| Crystal | Symmetry | System | Functional | Result |
|---|---|---|---|---|
| Heusler Cu2HfAl | - | - | PBE | mass per unit volume 9.19 g cm⁻³; decomposition energy (negative if stable) -41 meV per atom; atomization energy per atom 4.55 eV per atom; D(EF) 0.31 per eV per atom |
| Ba3NiRuSbO9 | P-3m1 | - | r2SCAN+U | mass per unit volume 6.66 g cm⁻³; decomposition energy (negative if stable) -1 meV per atom |
| Na6MnSe4 | P63mc | - | r2SCAN+rVV10 | largest local moment 4.21 μB; saturation magnetic polarisation Js 0.00 T; FM stabilisation energy against the most favourable competing order -1 meV per magnetic atom |
| YAg2BiSe4 | R-3m | - | HSE06 with spin-orbit coupling | calculated energy gap 0.7 eV |
| Li2ZnSiO4 | I-42m | - | r²SCAN | total magnetic moment per atom 0.0 Bohr magnetons per atom |
| La2FeWN5 | P4/mmm | - | r²SCAN | V/N 13 Å³/atom |
| Hf3Mo2N3 | I4/mmm | spin-restricted | r²SCAN | formation enthalpy -1.5 eV per atom |
| Cr8NiZn | P4mm | - | PBE | shear modulus G 102 GPa; Young's modulus of elasticity 251 GPa |